Calculated properties

Task: estimate the Boltzmann equation in r2SCAN, with Se's mass set to 28.1 result for Si2Se (Ama2) (temperature: 300, grain: 20, mass of: Se, mass: 28.1).
Answer: κl,avg (300 K, BTE, r2SCAN, mass of one element modified) 21.43 W/(m K), maximum directional κL at 300 K from the r2SCAN phonon Boltzmann transport equation with one element's mass modified 24.18 W/(m K), r2SCAN BTE phonon thermal conductivity κph in the direction of poorest heat conduction at 300 K, with one element assigned a different mass 19.03 W/(m K), κ_lat anisotropy ratio (max/min) at 300 K from the r2SCAN phonon BTE with mass substitution on a single element 1.27, mean phonon thermal conductivity of the isotopically pure crystal at 300 K from the Boltzmann transport equation in r2SCAN, with the mass of one element altered 22.04 W/(m K) and mean phonon Γ/ω at 300 K (r2SCAN BTE, atomic mass of one species altered) 0.80 %

Task: estimate the HSE06 result for Cd4ZnS5 (R3m, rhombohedral).
Answer: enthalpy of formation -0.79 eV per atom